First-principles data

C2Sb2O6S2 (space group C2/c), at 6 GPa by HSE06+D3(BJ) → electron effective mass 0.86 m0
CdMg7S6Se2 (space group P3m1) by DFT-LDA → electron effective mass 0.25 m0
rocksalt aluminum nitride, ε_[110] = -3%, uniaxial by HSE06 hybrid DFT (remark: doubtful) → electron effective mass 0.36 m0
AsInSSe2 (space group P3m1) by r2SCAN+rVV10 → electron effective mass 0.21 m0
Ag2Ba2InS2Se4Y (space group C2/m) by r2SCAN meta-GGA → electron effective mass 0.25 m0
LiKPb2Cl6 (space group R3) by MS1 → electron effective mass 0.91 m0
C6H13ClN2 (space group Cmc21) by r2SCAN+D3(BJ) → electron effective mass 1.41 m0
C18H12F4 (space group P-1), +1% uniaxial strain along [010] by r2SCAN+D3(BJ) (remark: doubtful) → electron effective mass 1.78 m0
BiSe2 (space group C2/m) by rev-vdW-DF2 (remark: doubtful) → electron effective mass 0.20 m0
ordered Zr0.75Hf0.25O2 (space group Pmm2), shear strain of +3% between the [100] and [010] directions by DFT (PBEsol) → electron effective mass 0.77 m0
C10H8N2 (space group P21/c), at 4.5 GPa by DFT-LDA → electron effective mass 3.76 m0
S6Sn2Ti (space group P-31m) by r2SCAN meta-GGA → electron effective mass 0.55 m0
C12H8AgN5O3 (space group C2) by rVV10 → electron effective mass 2.65 m0
C22H12N2O2S (space group P-1), at 0.5 GPa by HSE06+D3(BJ) (remark: doubtful) → electron effective mass 4.63 m0
Al4Ga2P3Sb3 (space group P-4m2) by PBEsol+D3 → electron effective mass 0.14 m0
Hg3Te7Zn4 (space group Cm) by BEEF-vdW (remark: doubtful: the gap is so narrow that the bands may be inverted) → electron effective mass 0.03 m0
CCl3F3Si (space group C2/m) by BEEF-vdW (remark: doubtful) → electron effective mass 2.11 m0
C2I4O2Pt2 (space group C2/c), at 2 GPa by rVV10 (remark: doubtful) → electron effective mass 1.38 m0
PbGeTeO6 (space group P-6c2) by mBJ → electron effective mass 0.50 m0
Ba2Lu4O9Sr (space group R32), at 10 GPa by r2SCAN meta-GGA (remark: doubtful) → electron effective mass 0.60 m0
CsKSe (space group P4/nmm), lattice parameters set to CsTlSe values by optB88-vdW → electron effective mass 0.27 m0
Zn4S2SeTe (space group Aem2) by AK13 → electron effective mass 0.24 m0
AgHg2S2ScSe2 (space group P1) by r2SCAN meta-GGA → electron effective mass 0.27 m0
NaBaHgBi (space group F-43m), +1% biaxial strain in the (111) plane by DFT (PBEsol) (remark: doubtful) → electron effective mass 0.16 m0
boron subarsenide (space group R-3m), shear strain of +2.25% between the [0001] and [11-20] directions by DFT (PBEsol) → electron effective mass 0.33 m0
Rb2TeCl4Br2 (space group I4/mmm) by DFT (PBEsol) → electron effective mass 0.48 m0
C17H13F3O5S (space group P-1), at 2 GPa by rVV10 (remark: doubtful) → electron effective mass 4.30 m0
BiLi3Se4 (space group I-42m) by DFT (PBEsol) (remark: doubtful) → electron effective mass 0.52 m0
C4H16B5NO11 (space group P1), +1.5% biaxial strain in the (001) plane, other dimensions held by HSE06+D3 → electron effective mass 0.73 m0
cadmium metagermanate (space group R-3c) by DFT-LDA → electron effective mass 0.18 m0
Br3I (space group P-1) by rev-vdW-DF2 → electron effective mass 0.33 m0
C5FeO5 (space group C2/c), at 1.5 GPa by DFT-LDA → electron effective mass 4.32 m0